According to r2SCAN, an In atom (bonded to 6 O at 2.09 to 2.36 Å) (the lower in coupling of 2 such) in amorphous In-Ga-Zn oxide (In:Ga:Zn = 3:2:1) (defect-free, quenched sample 5) (remark: such values missed their lab check, which had only other elements; a learned potential made the glass) has a ¹¹⁵In C_Q of -248 MHz and a quadrupole asymmetry parameter η of 0.19.
At the HSE06 on r2SCAN geometries level, an In atom (bonded to 5 O; 3.81 Å from the defect) at an O vacancy with one H 4.3 Å away (charge +1; as H on metal; the missing O was bonded to 3 Ga and 1 Zn; the metals nearest to the vacant site are Ga at 2.1 Å, Zn at 2.2 Å, Ga at 2.4 Å, Ga at 2.5 Å and Ga at 3.1 Å) in low-density a-InGaZnO4 model with ρ = 5.53 g·cm⁻³ (remark: such values missed their lab check, which had only other elements; a learned potential made the glass; the structure isn't a minimum in HSE06) shows a ¹¹⁵In C_Q of 121 MHz.